First-principles data

1. Cl replacing Al at the metastable configuration of the θ-CuAl2 Σ5 (310)[001] symmetric tilt GB, most stable solute configuration, Γ = 1/0.91 atoms/nm²: r2SCAN (remark: a lower structure may exist) closest Cl-Al separation at the solute atom 2.35 Å, closest Cl-Cu separation at the solute atom 3.24 Å, Cl solute charge from Bader analysis -1.03 e, Voronoi volume of the Cl solute 21.5 Å3
2. Cl substituting for Al at the coincidence interface of Al-terminated θ-CuAl2(001) with O-terminated α-quartz SiO2(0001), most stable solute position, Γ = 1/1.08 atoms/nm², 3:5 interface supercell, twisted by 15°, SiO2 lattice strained 3.5% and -0.4%: r2SCAN (remark: an idealized interface, with no sites tried inside the SiO2; the partner has distorted) closest Cl-Al separation at the solute atom 2.27 Å, closest Cl-O separation at the solute atom 2.85 Å, Cl solute charge from Bader analysis -0.90 e, Voronoi volume of the Cl solute 21.5 Å3